DFT results

Crystal; Space group; observed; Method; Result
FeIr4; I4/m, no. 87; -; r2SCAN meta-GGA; "ρ 19.76 g cm⁻³; energy above the convex hull of competing phases 19 meV/atom; E_coh 6.71 eV/atom; DOS at the Fermi level 0.74 per eV per atom"
ε-dititanium nitride; -; density 4.91 g/cm³ (X-ray density); r2SCAN meta-GGA; "ρ 4.95 g cm⁻³; energy above the convex hull of competing phases -49 meV/atom; E_coh 6.18 eV/atom; DOS at the Fermi level 0.45 per eV per atom"
Ce2Ru3Ir3B4; P2/m, no. 10; -; r2SCAN meta-GGA; "ρ 12.50 g cm⁻³; energy above the convex hull of competing phases 5 meV/atom; E_coh 6.77 eV/atom; DOS at the Fermi level 0.56 per eV per atom"
Ge4Te3Se; P2/c; -; r2SCAN+rVV10; "ρ 6.04 g cm⁻³; energy above the convex hull of competing phases 60 meV/atom; E_coh 3.36 eV/atom"
ordered Au3Cd0.5Zn1.5; P21/m, no. 11; -; r2SCAN meta-GGA; "ρ 14.87 g cm⁻³; energy above the convex hull of competing phases 8 meV/atom; E_coh 2.80 eV/atom; DOS at the Fermi level 0.25 per eV per atom"
Ruddlesden-Popper barium orthostannate; I4/mmm, no. 139; Ba2SnO4 (I4/mmm): density 6.4 g/cm³ (nanostructure, experimental, nanocrystalline powder, hydrostatic in toluene); r2SCAN meta-GGA; "ρ 6.59 g cm⁻³; energy above the convex hull of competing phases -31 meV/atom; E_coh 5.26 eV/atom"
Hf5ZrN6; P3m1, no. 156; -; r2SCAN meta-GGA; "ρ 12.63 g cm⁻³; energy above the convex hull of competing phases 42 meV/atom; E_coh 7.41 eV/atom; DOS at the Fermi level 0.30 per eV per atom"
Li10BaMg2; Fmmm, no. 69; -; r2SCAN+rVV10; "ρ 1.29 g cm⁻³; energy above the convex hull of competing phases 30 meV/atom; E_coh 1.69 eV/atom; DOS at the Fermi level 0.53 per eV per atom"
Na3Mg2In3; R-3m; -; r2SCAN+rVV10; "ρ 4.01 g cm⁻³; energy above the convex hull of competing phases 47 meV/atom; E_coh 2.01 eV/atom; DOS at the Fermi level 0.27 per eV per atom"
Sc7TaMo12O48; P1, no. 1; -; r2SCAN meta-GGA; "ρ 3.24 g cm⁻³; energy above the convex hull of competing phases 33 meV/atom; E_coh 6.15 eV/atom"
BaCuTe2; P21/c, no. 14; -; r2SCAN meta-GGA; "ρ 6.22 g cm⁻³; energy above the convex hull of competing phases 94 meV/atom; E_coh 3.63 eV/atom; DOS at the Fermi level 0.09 per eV per atom"
Cd2AuGaTe2S2; Cm, no. 8; -; r2SCAN+rVV10; "ρ 5.83 g cm⁻³; energy above the convex hull of competing phases 195 meV/atom; E_coh 2.96 eV/atom"